1. MoS₂(bottom)/WS₂(middle)/MoS₂(top) trilayer in AbA BaB AbA registry, sites lettered from the bottom, anions in capitals, strained to a common lattice: r2SCAN+rVV10 (remark: not checked against measurements) share of the conduction band minimum on layer 2 from the bottom 0.00 %, share of the conduction band minimum on layer 3 from the bottom 50 %
2. a stack of MoSe2, WSe2 and WSe2 (bottom to top) in AbA BaB CbC stacking, sites lettered from the bottom, anions in capitals, strained to a common lattice: rev-vdW-DF2 with spin-orbit coupling (remark: not checked against measurements) share of the conduction band minimum on layer 2 from the bottom 40 %, share of the conduction band minimum on layer 3 from the bottom 20 %